First-principles data

a Ga dangling bond (backed by two As and one O) near the interface of Al2O3 on Ga-terminated GaAs(001), 0.8 Å into the GaAs from interface 1, the upper cation-terminated (001) face of GaAs against Al2O3, total charge 0, reaction: among the atoms of Ga• + HF, a step that breaks As-Ga, Al-O and F-H and forms Al-F by HSE06 + transition-state theory with a kT/h prefactor (remark: one path at one site in one model; a more direct path may be much lower; an end point may not be fully relaxed; not checked against measurements) => base-10 logarithm of the reverse rate constant (s⁻¹) including zero-point energy at 125 °C 1.1, base-10 logarithm of the reverse rate constant (s⁻¹) including zero-point energy at 400 °C 6.2